First-principles data

| crystal | system | method | remark | number of itinerant carriers in the host bands per dopant |
|---|---|---|---|---|
| Y-substituted InP (F-43m, In-site dopant fraction 6.25%, dopant concentration 1.2×10²¹ cm⁻³) | ordered doping with neutral centers, lattice parameters constrained to undoped r2SCAN+rVV10 values, excluding spin-orbit coupling | LAK on r2SCAN geometries | not checked against measurements | 0.00 |
| β-Ga2O3 (C2/m) with Lu on 4.17% of the Ga sites (1.6×10²¹ cm⁻³) | periodic array of neutral dopants, site beside 6 O, at the undoped r2SCAN lattice, site symmetry m, no spin-orbit coupling | TASK on r2SCAN geometries | not checked against measurements | 0.00 |